{"formula": "3R-NbS2", "case": "nanosheet, layer count 1", "xc": "r2SCAN", "E_vac − EF [eV]": 6.18}
{"formula": "N3NbTa2 (0 1 0)", "sg": "Imm2", "case": "13.5 Å thick layer", "xc": "PBEsol", "E_vac − EF [eV]": 4.55}
{"formula": "AgPb (1 1 0)", "sg": "Pm-3m", "case": "15.5 Å thick layer", "xc": "revPBE", "E_vac − EF [eV]": 3.94}
{"formula": "MoNTi (1 0 0)", "sg": "I-4m2", "case": "6.4 Å thick layer", "xc": "PBE", "E_vac − EF [eV]": 3.85}